According to ωB97X-D3(BJ), the protonolysis reaction TaH₂Cl₃(g) + H₂(g) → TaH₃Cl₂(g) + HCl(g) has an entropy change from separated reactants to the transition state on the singlet potential energy surface at 298 K and 1 bar of -104.3 J/(mol K) and a vibrational zero-point component of Δ‡H on the singlet PES referenced to the separated reactants of 8.1 kJ mol⁻¹. According to ωB97X-D3(BJ), the exchange reaction MoI₄(g) + Zn(C₂H₅)₂(g) → Mo(C₂H₅)I₃(g) + Zn(C₂H₅)I(g) has an entropy of activation at 298 K and 1 bar relative to the separated reactants on the triplet path of -193.4 J/(mol K) and a ZPE term in the triplet-channel enthalpy barrier referenced to infinitely separated reactants of 4.5 kJ mol⁻¹.